DFT results

1. α-quartz SiO2(0001) with 9.7 geminal silanols per nm², band of the Si-O stretch of OH bonded to Si (mixed with the antisymmetric Si-O stretch of OH bonded to Si; the higher in wavenumber of 2 such; 3 modes per cell) at the reacting site after the step O-H* + HfCl4 → O-HfCl3* + HCl, 1.4 nm² cell: rev-vdW-DF2 (remark: such values missed their lab check in r2SCAN+rVV10; the product may have lower forms) harmonic wavenumber (intensity-weighted mean) 932 cm-1